Task: estimate the r2SCAN result for FeAs4 (C2/m).
Answer: shortest distance between two atoms 2.318 Å

Task: estimate the HSE06 result for AlGa3BAs5 (Cm).
Answer: shortest distance between two atoms 2.090 Å

Q: What does HSE06 give for In2Tl3I5 (C2/m)?
A: The shortest distance between two atoms is 3.524 Å.

Q: What does r2SCAN give for GaCa2GeAs (P21/m)?
A: The shortest distance between two atoms is 2.371 Å.

Task: estimate the r2SCAN result for Sc3Zn4Al2 (C2/m).
Answer: shortest distance between two atoms 2.497 Å

Task: estimate the r2SCAN result for MoWZrN2 (Cc).
Answer: shortest distance between two atoms 2.069 Å

Task: estimate the HSE06 result for BeLiN (P21/c).
Answer: shortest distance between two atoms 1.615 Å

Task: estimate the PBEsol result for ordered Zr0.5Ti0.5O2 (P2/c).
Answer: shortest distance between two atoms 1.848 Å